a fit to the RPA's screening (on r2SCAN's bands) run on CuInAl4S8 (R3m) finished: range-separation parameter μ = 1.29 Å⁻¹
a fit to the RPA's screening (on r2SCAN's bands) run on Sr2CaAlO4F (Fmmm, no. 69) finished: range-separation parameter μ = 1.43 Å⁻¹